a-InGaZnO4 model prepared by cooling at 270 K/ps, O atom (bonded to 1 Ga and 2 Zn; 2.79 Å from the defect) at an O vacancy holding one H (charge +1; as H on metal; the missing O was bonded to 1 In, 1 Ga and 2 Zn; nearest metals Ga at 1.9 Å, In at 2.2 Å, Zn at 2.3 Å, Zn at 2.5 Å and Zn at 3.6 Å) / HSE06 on r2SCAN geometries (remark: such values missed their lab check; a learned potential made the glass; includes a lasting rearrangement of the glass; the sign means little, as η is near 1) / C_Q(¹⁷O): -5.18 MHz